According to r2SCAN+rVV10, a-B76N24 (2.865 g/cm3) (remark: a learned potential made the glass) has an elastic modulus (E) of 485.904 GPa, a ⟨CN⟩ of 4.883, a bond length (mean) of 1.688 Å, a formation energy relative to the pure elements of -0.240 eV per atom and a pressure (p) of 7.271 GPa. According to r2SCAN+rVV10, a-Si0.6B0.4 (2.215 g/cm3) (remark: a learned potential made the glass) has an elastic modulus (E) of 136.143 GPa, a ⟨CN⟩ of 4.607, a bond length (mean) of 2.108 Å, a formation energy relative to the pure elements of 0.303 eV per atom and a pressure (p) of -4.613 GPa. At the r2SCAN+rVV10 level, amorphous Si43C36H21 at 2.448 g/cm³ (remark: a learned potential made the glass) shows an elastic modulus (E) of 184.625 GPa, a bond length (mean) of 1.926 Å, a formation energy relative to the pure elements of 0.112 eV per atom and a pressure (p) of -3.667 GPa. At the r2SCAN+rVV10 level, a-H0.38N0.32Si0.3 (2.031 g/cm3) (remark: a learned potential made the glass) shows an elastic modulus (E) of 78.409 GPa, a bond length (mean) of 1.741 Å, a formation energy relative to the pure elements of -0.634 eV per atom and a pressure (p) of 0.071 GPa. According to r2SCAN+rVV10, a-Si0.42N0.32H0.26 (2.024 g/cm3) (remark: a learned potential made the glass) has an elastic modulus (E) of 84.744 GPa, a bond length (mean) of 1.886 Å, a formation energy relative to the pure elements of -0.520 eV per atom and a pressure (p) of -1.795 GPa. According to r2SCAN+rVV10, a-C0.59Si0.35H0.06 (2.632 g/cm3) (remark: a learned potential made the glass) has an elastic modulus (E) of 243.476 GPa, a bond length (mean) of 1.816 Å, a formation energy relative to the pure elements of 0.345 eV per atom and a pressure (p) of -1.321 GPa. At the r2SCAN+rVV10 level, a-B13C87 (2.632 g/cm3) (remark: a learned potential made the glass) shows an elastic modulus (E) of 403.653 GPa, a ⟨CN⟩ of 3.408, a bond length (mean) of 1.513 Å, a formation energy relative to the pure elements of 0.549 eV per atom and a pressure (p) of 4.106 GPa. At the r2SCAN+rVV10 level, a-Si0.87N0.13 (2.433 g/cm3) (remark: a learned potential made the glass) shows an elastic modulus (E) of 131.106 GPa, a bond length (mean) of 2.238 Å, a formation energy relative to the pure elements of 0.012 eV per atom and a pressure (p) of -0.130 GPa. According to r2SCAN+rVV10, a-Si0.42N0.31H0.27 (2.491 g/cm3) (remark: a learned potential made the glass) has an elastic modulus (E) of 137.676 GPa, a bond length (mean) of 1.869 Å, a formation energy relative to the pure elements of -0.515 eV per atom and a pressure (p) of 3.922 GPa. According to r2SCAN+rVV10, amorphous C56Si35H9 at 2.384 g/cm³ (remark: a learned potential made the glass) has an elastic modulus (E) of 212.622 GPa, a bond length (mean) of 1.843 Å, a formation energy relative to the pure elements of 0.329 eV per atom and a pressure (p) of -5.157 GPa. According to r2SCAN+rVV10, a-Si0.62N0.32H0.06 (2.383 g/cm3) (remark: a learned potential made the glass) has an elastic modulus (E) of 138.921 GPa, a ⟨CN⟩ of 3.627, a bond length (mean) of 2.030 Å, a formation energy relative to the pure elements of -0.436 eV per atom and a pressure (p) of -3.395 GPa. According to r2SCAN+rVV10, a-Si0.47C0.53 (2.563 g/cm3) (remark: a learned potential made the glass) has an elastic modulus (E) of 240.748 GPa, a bond length (mean) of 1.910 Å, a formation energy relative to the pure elements of 0.273 eV per atom and a pressure (p) of -11.289 GPa. According to r2SCAN+rVV10, a-B0.63H0.3N0.07 (1.746 g/cm3) (remark: a learned potential made the glass) has an elastic modulus (E) of 132.058 GPa, a ⟨CN⟩ of 5.521, a bond length (mean) of 1.746 Å, a formation energy relative to the pure elements of -0.074 eV per atom and a pressure (p) of 2.017 GPa. At the r2SCAN+rVV10 level, a-Si0.81H0.19 (2.246 g/cm3) (remark: a learned potential made the glass) shows an elastic modulus (E) of 98.326 GPa, a bond length (mean) of 2.336 Å, a formation energy relative to the pure elements of 0.238 eV per atom and a pressure (p) of 2.918 GPa. According to r2SCAN+rVV10, amorphous N29H27C23Si21 at 2.923 g/cm³ (remark: a learned potential made the glass) has an elastic modulus (E) of 259.184 GPa, a ⟨CN⟩ of 3.549, a bond length (mean) of 1.667 Å, a formation energy relative to the pure elements of -0.392 eV per atom and a pressure (p) of 17.921 GPa. At the r2SCAN+rVV10 level, a-Si0.07B0.53C0.4 (2.475 g/cm3) (remark: a learned potential made the glass) shows an elastic modulus (E) of 306.668 GPa, a bond length (mean) of 1.686 Å, a formation energy relative to the pure elements of 0.236 eV per atom and a pressure (p) of -1.126 GPa.